Computed values

NH2- and NH-covered beta-phase Si3N4(0001) (6.0 and 6.0 per nm², respectively), N atom (in C2H7GaN; bonded to 2 H and Ga; accepting 2 H bonds from N, donating an H bond to N) of the adsorbed product of the step N-GaEt2* + NH3 → N-GaEt(NH2)* + C2H6 (earlier: GaEt3 binds at N-H and loses Et as C2H6), adsorption density 0.67 nm⁻² / PBEsol ΔSCF on r²SCAN+rVV10 geometries (remark: its lab check passed, but had no case like this; the product may have lower forms) / E_B(N 1s) (adsorbate-free surface E_vac = 0, calibrated to one experimental line) 401.31 eV / E_B(N 1s) − E_B(substrate N 1s) 0.76 eV
α-cristobalite SiO2(101) surface with 4.9 single silanol groups per nm², N atom (in C4H15HfN2O3Si; bonded to 2 C, Si and Hf) of the adsorbed product of the step Hf-O-H* + SiH(NMe2)3 → Hf-O-SiH(NMe2)2* + HNMe2 (earlier: HfCl4 binds at O-H and loses Cl as HCl, then H2O replaces the grafted group's Cl with OH, releasing HCl (three times)), adsorption density 0.61 nm⁻² / HSE06 ΔSCF on r²SCAN+rVV10 geometries (remark: its lab check passed, but had no case like this; the product may have lower forms) / E_B(N 1s) (adsorbate-free surface E_vac = 0, calibrated to one experimental line) 404.92 eV